First-principles data

Q: What does HSE06+SOC give for the InGaAs (31.25% In)/GaPSb (43.75% Sb) heterojunction, pseudomorphic on In0.3125Ga0.6875As(001)?
A: The electron barrier from the first layer into the second is 0.681 eV, the hole barrier from the first layer into the second is -0.218 eV, the theoretical first layer's gap is 0.793 eV and the theoretical second layer's gap is 1.256 eV.

Q: What does r²SCAN give for ScAu on 4H-SiC(0001)?
A: The interface energy is 1.59 J/m².

Task: estimate the a dielectric-dependent hybrid+SOC result for LaGaO3/Y0.5Bi0.5Al0.25Sc0.75O3 on Y0.5Bi0.5Al0.25Sc0.75O3(001).
Answer: hole barrier from the first layer into the second -1.125 eV, theoretical first layer's gap 5.700 eV and theoretical second layer's gap 4.065 eV

Task: estimate the r2SCAN+rVV10 result for monoclinic TaSb2(001) on cubic NiSi2(110).
Answer: work of separation 2.79 J/m², shortest distance across 2.56 Å and contact potential -0.91 eV

Q: What does r²SCAN give for Co in place of Ti at the interface of C54-TiSi2(010) on Si(001) (0.67×10¹⁴ per cm²) (remark: another sort of site lies lower; the contact is strongly strained; an idealized interface; this method failed its lab check)?
A: The segregation energy (from the interior of C54-TiSi2) is -1.27 eV.

Q: What does r2SCAN+rVV10 give for R-3m Sb2Te3(0001) on I222 Ag2BaSnSe4(010)?
A: The work of separation is 0.24 J/m², the shortest distance across is 3.53 Å and the interface dipole is -0.15 eV.

Q: What does r2SCAN+rVV10 with HSE06 band edges give for a monoclinic Nb2Se(001)/rhombohedral NaTmS2(10-14) stack (remark: this method failed a lab check: a barrier's change between two metals on one substrate; 4f levels left out)?
A: The electron barrier is 1.03 eV and the hole barrier is 2.14 eV.

Q: What does r²SCAN give for MgPd/AlN(000-1)?
A: The interface energy is 1.93 J/m².

Task: estimate the r2SCAN+rVV10 result for TaN(10-11) [P-6m2] on tetragonal BaO2(001) (remark: this method failed a lab check: work of separation).
Answer: work of separation 6.95 J/m²

Task: estimate the r2SCAN+rVV10 result for tetragonal TiAl(101) on cubic Gd2O3(110).
Answer: shortest distance across 1.84 Å and interface dipole 2.62 eV

Q: What does r2SCAN+rVV10 give for orthorhombic ScAlN2(010) on cubic Rh(100) (remark: this method missed its lab check)?
A: The static permittivity of the film along the normal is 9.85.

Task: estimate the r2SCAN+rVV10 result for tetragonal MnAl(101) on tetragonal CrO2(100).
Answer: work of separation 3.25 J/m², shortest distance across 1.79 Å and contact potential -1.68 eV

Task: estimate the r2SCAN with HSE06 band edges result for TiPt3 on BP(001) (remark: this method failed its lab check).
Answer: electron barrier 1.19 eV and hole barrier 0.76 eV

Q: What does r2SCAN+rVV10 give for cubic NdZn(100) on rhombohedral CuCrO2(1-102)?
A: The shortest distance across is 2.06 Å and the interface dipole is -1.25 eV.

Q: What does r2SCAN+rVV10 with HSE06 band edges give for MoO3/ZrSSe bilayer (remark: unreliable, as it has next to no gap)?
A: The electron barrier from the lower sheet into the upper is -0.852 eV.

Q: What does r2SCAN+rVV10 give for P42/mnm MgF2(100) on P4/nmm BaZrN2(001)?
A: The work of separation is 0.30 J/m², the shortest distance across is 3.04 Å and the interface dipole is 0.34 eV.